Simulation summary

Within DFT-r2SCAN, MgPd6Pt (P4/mmm) is found to have a d_NN(Pd–Pd) of 2.74 Å, a shortest Mg–Pd bond length of 2.75 Å and a shortest Pd–Pt bond length of 2.75 Å.
Within DFT-r2SCAN, Pd5Au5Al2 (C2/m) is found to have a CIELAB lightness of 81, an a* of 1, a b* of 6 and a chroma (C*_ab) of 7.
Within r²SCAN+rVV10, AcCuUS5 (C2/c) is found to have a number of 5f electrons per uranium atom in filled states of 2.8, an occupied U 5f band center relative to the valence band maximum of -1.59 eV, a number of 3p electrons per sulfur atom in filled states of 4.4 and an occupied S 3p band center relative to the valence band maximum of -2.61 eV.
Within r²SCAN+rVV10 shifted to the HSE06 gap, Fr2SeBr6 (Fm-3m) is found to have a static refractive index n(0) of 2.28, an electronic contribution to the dielectric constant of 5.21, a 589 nm refractive index of 2.54, an Abbe's number of 4.8, a lowest photon energy with direct absorption coefficient α_dir ≥ 1 μm⁻¹ of 2.81 eV and a calculated absorption edge offset above E_g of 0.26 eV.